DFT results

| formula | space group | system | method | remark | result | experimental value |
|---|---|---|---|---|---|---|
| cubic Cu2O | Pn-3m | pressurized to 4 GPa | HISS | - | computed Eg^dir 2.893 eV | Cu2O (cubic, Pn-3m) at ambient pressure: band gap = 2.17 eV (298 K) |
| rhombohedral LaZnPO | R-3m | - | GGA-PBEsol | - | computed Eg^dir 1.146 eV | LaZnPO (P4/nmm): band gap = 1.5 eV (approximate) |
| MgCd3Se4 | R3m | - | DD-RSH-CAM | - | computed Eg^dir 2.306 eV | - |
| monoclinic HfSiC2 | Cm | lattice fixed to that of TiSiC2 | CAM-B3LYP | doubtful: a control may not isolate what it is meant to, or may not be quite as described | computed Eg^dir 4.377 eV | - |
| monoclinic KNO2 | Cm | - | HSE06 hybrid DFT | - | computed Eg^dir 4.666 eV | - |
| In3Al2AsSb4 | R3m | at 2 GPa | r2SCAN+rVV10 | doubtful: the gap is so narrow that the bands may be crossed or inverted | computed Eg^dir 0.105 eV | - |
| tetragonal MgO | P42/mnm | uniaxial [110] strain of -1% | BLYP+D3 | - | computed Eg^dir 3.469 eV | unstrained MgO (NaCl type, Fm-3m): band gap = 8.0 eV |
| L21 TiRu2Si | - | - | HSEsol | - | computed Eg^dir 1.228 eV | - |
| triclinic Al2SnSi3O11 | P1 | - | optB88-vdW | - | computed Eg^dir 2.401 eV | - |
| monoclinic Li2HgGeS2Se2 | C2 | - | HSE06 hybrid DFT | - | computed Eg^dir 2.299 eV; direction-averaged hole mass mh (harmonic mean) 0.504 m_e | - |
| MgCdSi2As4 | I-4 | - | DD-PBE0 | - | computed Eg^dir 1.717 eV | - |
| tetragonal ordered Sn0.5Ge0.5S2 | I-4 | +4.5% (100) biaxial strain | r2SCAN meta-GGA | - | computed Eg^dir 2.530 eV | - |